Calculated properties

At the r²SCAN+D3(BJ) level, C12H12S4 (space group P21/c) (at 4 GPa) shows a conduction-band effective mass of 5.32 m_e.
At the LDA (VWN) level, TaNbW6 (space group Cmmm) (remark: doubtful) shows a N(E) within ~0.2 eV of EF of 0.352 states/eV per atom.
At the rev-vdW-DF2 level, 1T-Te2V (space group P-3m1, no. 164) (biaxially strained by -1.5% in the (0001) plane) (remark: doubtful) shows a MAE per atom (> 0 for easy axis) of -0.188 meV per atom.
At the DFT-HSE06 level, Au3Ba2In9Sr (space group Fmm2, no. 42) shows a calculated band-gap energy of 0.00 eV.
According to DFT-r2SCAN, O4Sr2W (space group I4/mmm, no. 139) (biaxially strained by +3% in the (100) plane) has a N(E) within ~0.2 eV of EF of 0.297 states/eV per atom, a strain energy of 16.48 meV per atom and a half-trace of the in-plane stress tensor (compression negative) of 6.062 GPa.
At the DFT-HSE06 level, LaInH6 (space group R-3m) (on the lattice of LaRhH6) shows a calculated band-gap energy of 0.00 eV.
At the DFT-HSE06 level, Pd8Ta (space group I4/mmm, no. 139) shows a ΔHf of -0.44 eV/atom.
According to DFT-HSE06, CaO8SrY4 (space group F-43m, no. 216) has a calculated lowest direct bandgap of 5.759 eV, a shear modulus (VRH average) of 47.20 GPa, an aggregate Young's modulus Y (VRH) of 125.0 GPa, a single-crystal elastic constant C11 of 161.2 GPa, a single-crystal elastic constant C12 of 97.16 GPa and a single-crystal elastic constant C44 of 61.25 GPa.
At the r²SCAN0 level, ILaO4Y2 (space group P4/mmm, no. 123) shows a calculated band-gap energy of 4.26 eV.
At the DFT-PBEsol level, C2TaW2 (space group P6_3/mmc, no. 194) shows a ΔHf of -0.04 eV/atom.
According to DFT-r2SCAN, AuSi2 (space group Pbca) (+1.5% shear strain between [100] and [001]) has an average nearest-neighbor distance of 2.391 Å, a shortest bond length from Au to its first coordination sphere of 2.473 Å and a largest Au–ligand distance in the first coordination shell of 2.567 Å.
According to evGW0@r²SCAN, Al2As3Ga2Sb (space group R3m, no. 160) (cell parameters taken from Ga2Al2P3Sb) has a calculated band-gap energy of 1.37 eV.